Computed values

Within GGA-PBEsol, the (1 1 0) facet of monoclinic Ge<sub>3</sub>Se<sub>4</sub> in C2/m, #12 (t<sub>film</sub> = 10.7 Å) is found to have a surface formation energy of 0.28 J/m².
The (1 1 0) facet of tetragonal Y<sub>5</sub>InSe<sub>4</sub> in I4/m, #87 (t<sub>film</sub> = 12.9 Å) was studied in GGA-PBEsol, where its surface formation energy equals 0.83 J/m².
Sb at the Cd position (Sb<sub>Cd</sub>) (site 1 of 2) in rhombohedral ordered Cd<sub>0.5</sub>Zn<sub>0.5</sub>S<sub>0.75</sub>Se<sub>0.25</sub> in R3m, #160 (1/8 substitution) was studied in HISS (remark: doubtful: the run may have ended in a false, metastable or unconverged electronic or spin state), where its calculated largest eigenvalue gap in the neighborhood of the Fermi level equals 1.698 eV and its calculated energy of the lowest unoccupied state relative to the highest occupied state equals 0.000 eV.
Within r²SCAN, rhombohedral SrPtAuIn in R3m, #160 is found to have a cell length a of 4.674 Å and a lattice constant c of 15.62 Å.